Calculated properties

[DFT (PBE)] Li₂AgCl₃ (Immm), Agᵢ⁰ defect, 30-atom cell, μi = μi(pure element) (remark: doubtful: it includes the strain energy of another functional's geometry): ΔEf = 3.5 eV
[DFT (PBEsol)] K2S (Fm-3m), neutral K vacancy, 24-atom cell, K-rich: ΔEf = 2.8 eV
[DFT (PBEsol)] SnSi4Ge5 (Cm), neutral Si vacancy (site 2 of 4), 30-atom cell, from the pure elements: ΔEf = 2.5 eV
[r2SCAN meta-GGA] TiNbCN (R3m), Nb_Ti⁰ defect, 28-atom cell, μi = μi(pure element): ΔEf = 1.1 eV
[PET-OMat-S (machine-learned potential)] NiAsP (Pca2₁), Vac_Ni⁰ defect, 24-atom cell, μi = μi(pure element): ΔEf = 3.3 eV
[DFT-LDA] β-Si₃N₄, Vac_N⁰ defect (site 1 of 2), Si-rich limit, 28-atom supercell (remark: doubtful: it includes the strain energy of another functional's geometry): ΔEf = 3.9 eV
[DFT (PBE)] TiZrN2 (P4/mmm), neutral B interstitial, 32-atom cell, from the pure elements (remark: doubtful: it includes the strain energy of another functional's geometry): ΔEf = 4.7 eV
[MACE-MPA-0+D3(BJ) (machine-learned potential)] MgAl₂S₂Se₂ (I4₁md), Mgᵢ⁰ defect, 28-atom cell, μi = μi(pure element): ΔEf = 0.5 eV
[SevenNet-l3i5 (machine-learned potential)] GaSb, Vac_Sb⁰ defect, Ga-rich limit, 32-atom supercell: ΔEf = 1.7 eV
[SCAN] NaMgBO3 (C2/c), neutral Mg-on-Na antisite, 36-atom cell, from the pure elements (remark: doubtful: it includes the strain energy of another functional's geometry): ΔEf = 2.7 eV
[PET-OMAD-S (machine-learned potential)] VW2N3 (P-6m2), neutral W-on-V antisite, 24-atom cell, from the pure elements: ΔEf = 2.5 eV
[RPBE] Cu3TeS3Cl (Cm), neutral Te vacancy, under +0.5% of biaxial strain in the (11-20) plane, 32-atom cell, from the pure elements (remark: doubtful: it includes the strain energy of another functional's geometry): ΔEf = 1.2 eV
[r2SCAN+D3(BJ)] rocksalt LiBr (Fm3̄m), Vac_Br⁰ defect, Br-rich limit, 54-atom supercell (remark: doubtful: it includes the strain energy of another functional's geometry): ΔEf = 4.9 eV
[r2SCAN meta-GGA] ordered Sn₀.₁₂₅Si₀.₈₇₅ (P4̄3m), Vac_Sn⁰ defect, Sn-rich limit, 32-atom supercell: ΔEf = 3.6 eV
[MACE-MPA-0 (machine-learned potential)] TaSiC2 (P3m1), neutral Si vacancy (site 3 of 3), 36-atom cell, from the pure elements: ΔEf = 3.8 eV
[vdW-DF-cx] YSc₂InN₄ (C2/m), Vac_N⁰ defect (next to 2 In, 3 Sc and 1 Y), 32-atom cell, μi = μi(pure element) (remark: doubtful: it includes the strain energy of another functional's geometry): ΔEf = 2.6 eV
[DFT-LDA] ordered Sn₀.₅Ge₁.₅Pb (I4̄m2), Ge_Sn⁰ defect, 30-atom cell, μi = μi(pure element) (remark: doubtful: it includes the strain energy of another functional's geometry): ΔEf = 0.2 eV
[r2SCAN meta-GGA] delta′-Ti₂N, Vac_N⁰ defect, N-rich limit, 30-atom supercell: ΔEf = 4.8 eV
[MACE-MPA-0 (machine-learned potential)] GeC7 (P-43m), neutral H interstitial, 64-atom cell, Ge-rich: ΔEf = 0.9 eV
[MACE-MPA-0 (machine-learned potential)] ordered Cd₀.₂₅Mg₀.₂₅Zn₀.₅S (P3m1), Vac_Mg⁰ defect, 32-atom cell, μi = μi(pure element): ΔEf = 4.9 eV
[r2SCAN meta-GGA] Ta₃Mn₃Sb₂ (Pmm2), Ta_Sb⁰ defect (site 1 of 2), 32-atom cell, μi = μi(pure element) (remark: doubtful: it includes the strain energy of another functional's geometry): ΔEf = 0.2 eV
[DFT (PBE)] SnGeO4 (P21/c), neutral O vacancy (next to 1 Ge and 2 Sn), 24-atom cell, from the pure elements: ΔEf = 3.4 eV
[r2SCAN meta-GGA] AlN, Vac_N⁰ defect in a sheet, N-rich limit, 32-atom supercell (remark: doubtful: it includes the strain energy of another functional's geometry): ΔEf = 5.3 eV
[DFT (PBEsol)] Ga₆N₅P (P3m1), Vac_N⁰ defect (site 1 of 5), 36-atom cell, μi = μi(pure element): ΔEf = 3.7 eV